DFT results

Crystal; Symmetry; Case; Method; Shortest Ge–Se bond length, q = +1 [Å]; Ge dopant offset from the lattice site at q = +1 [Å]; Shortest Ge–Se bond length, q = 0 [Å]; Ge dopant offset from the lattice site at q = 0 [Å]
monoclinic As2Se3; P21/c; Ge on As's site, on the 4e site with 3 Se neighbours at a mean 2.42 Å; r²SCAN+rVV10; 2.36; 0.50; 2.42; 0.23